First-principles data

transition-state theory on RPBE//r2SCAN+rVV10 run on amorphous SiO2 with a surface OH density of 4.1 nm⁻², etch step (*O)Si(OH)3 + H2O(g) + H2O(g) → *OH + H2O(g) + Si(OH)4(g) (H2O breaking the last Si-O back bond, with a second H2O as the proton's relay; once the site has reacted with 2 H2O), scission of the 1.63 Å bond at the Si with starting Si-O bonds of 1.62, 1.63, 1.63 and 1.63 Å, in-plane cell area 1.45 nm² (remark: r2SCAN+rVV10 missed its lab check on barriers; one patch of a glass that a learned potential made; one site of one small amorphous model; the saddle may be that of another motion; the surface is metastable, as it has a lower form) finished: log10(k/s⁻¹) for barrier crossing from the adsorbed state at 25 °C = -25.5, log10(k/s⁻¹) for barrier crossing from the adsorbed state at 250 °C = -9.7, log10(k/s⁻¹) for barrier crossing from the adsorbed state at 600 °C = -1.3
transition-state theory on HSE06-D3(BJ)//r2SCAN+rVV10 run on bare Ge(100), with buckled dimers (p(2×2)), reaction ZrCl4 → ZrCl3* + Cl* (dissociative adsorption), 1.28 nm² cell (remark: r2SCAN+rVV10 missed its lab check on barriers) finished: log10(k/s⁻¹) from the adsorbed state at 100 °C = 10.6, log10(k/s⁻¹) from the adsorbed state at 200 °C = 11.0, log10(k/s⁻¹) from the adsorbed state at 300 °C = 11.3, log10(k/s⁻¹) from the adsorbed state at 400 °C = 11.5
transition-state theory on RPBE//r2SCAN+rVV10 run on (10-10) surface of AlN with one NH2 group on each outermost aluminum atom and one hydrogen atom on each outermost nitrogen atom, reaction N-H* + BCl3 → N-BCl2* + HCl (first ligand exchange), periodic cell with a 0.93 nm² cross section (remark: r2SCAN+rVV10 missed its lab check on barriers; the products lie above the transition state) finished: log10(k/s⁻¹) from the adsorbed state at 400 °C = 11.8
transition-state theory on rev-vdW-DF2//r2SCAN+rVV10 run on β-phase Si3N4 (10-10) surface functionalized with NH2 at 4.5 groups/nm² and NH at 4.5 groups/nm², etch step (*N)3SiF + HF(g) + NH3(g) → (*N)2SiF2 + *NH + NH3(g) (HF breaking the Si-N back bond, with NH3 as the proton's relay), periodic slab with a lateral area of 1.32 nm² (remark: r2SCAN+rVV10 missed its lab check on barriers) finished: log10(k/s⁻¹) for barrier crossing from the adsorbed state at 25 °C = -8.8, log10(k/s⁻¹) for barrier crossing from the adsorbed state at 250 °C = 0.1, log10(k/s⁻¹) for barrier crossing from the adsorbed state at 600 °C = 4.8